## H interstitial in amorphous InGaZnO4 (cooling rate 270 K/ps), N = 168 atoms, sample 4
HSE06 (relaxed in HSE06) results
remark: a learned potential made the glass; the activation energy is too high, to judge by measurements; the highest saddle's energy is only estimated
percolation barrier for migration, referenced to the deepest site, charge +1: 1.45 eV